Simulation summary

Formula; Space group; Case; Functional; Remark; low-frequency dielectric constant; measured
MgZnSSe; Pm; +1.6% biaxial strain in the (001) plane, other dimensions held; PBEsol; -; 8.7; -
Na₂Ba₂UO₂S₄; P1̄; +4.5% biaxial strain in the (001) plane, other dimensions held; r2SCAN; -; 13.1; -
PbH₃Br; Cmc2₁; -; LDA; -; 14.0; -
Ga₂Al₂PSb₃; C2; -; PBEsol; doubtful; 15.4; -
Na2I3BrF2; I4mm; -; PBEsol; doubtful; 8.3; -
ULa₂O₆; P3̄m1; -; PBEsol; -; 25.4; -
CaC₂; I4/mmm; at 8 GPa; PBEsol; -; 8.9; -
In₂CrO₆; I4̄2m; -; PBEsol; -; 13.3; -
SrNiCl₆; R3̄; -; PBEsol; doubtful; 11.5; -
AlAsO₄; C222₁; -; PBEsol; -; 4.6; -
AlH₃; R3̄c; at 15 GPa; PBEsol; -; 14.2; -
Ba₂HfO₄; I4/mmm; +0.5% biaxial strain in the (110) plane; PBEsol; -; 33.2; -
SrLaAlO₄; I4mm; -; PBEsol; -; 21.2; SrLaAlO4 (I4/mmm): static permittivity 17
CuAgPO₃; Pc; -; PBEsol; doubtful; 8.4; -
Mg₂YSbO₆; R3; -; PBEsol; -; 12.0; -
BeHgGeSe₄; I4̄; -; PBEsol; doubtful; 14.2; -
BaAlGeH; P3m1; +1% uniaxial strain along [0001]; PBEsol; doubtful; 20.3; -
Cs2UO2Cl4; C2/m; +2.25% biaxial strain in the (001) plane, other dimensions held; PBEsol; -; 8.0; -
NaCaP; F4̄3m; -; PBEsol; -; 10.2; -
InAlO₃; R3c; -; PBEsol; -; 13.3; -
InGa₂Al₂P₅; I4̄m2; -; PBEsol; doubtful; 12.2; -
InBN₂; P3m1; -; PBEsol; doubtful; 24.4; -
MgHfO₃; P4mm; -; PBEsol; -; 28.4; -
SrSnZr₂O₆; R3; -; PBEsol; -; 19.3; -
LiF₂H; R3̄m; -; PBEsol; -; 7.3; -
rock-salt NaF; Fm-3m; -1.6% biaxial strain in the (001) plane; PBEsol; -; 4.9; unstrained NaF (Fm-3m): static permittivity 5.08 (298 K)
Mg2PAs3; Cmc21; -; GAM; doubtful; 14.6; -
ScPS₂Se₂; P1; -; r2SCAN; doubtful; 13.7; -
InAlP₂; P3m1; -; PBEsol; -; 11.9; -
willemite-II Si₃N₄; I4̄3d; +0.5% biaxial strain in the (001) plane; PBEsol; -; 9.5; unstrained Si3N4 (phase not stated): static permittivity 7 (microwave)
Li₂RaTiSe₄; I4̄2m; -; PBEsol; -; 11.2; -
HgZn₃Se₄; I4̄2m; -; PBEsol; doubtful; 13.7; -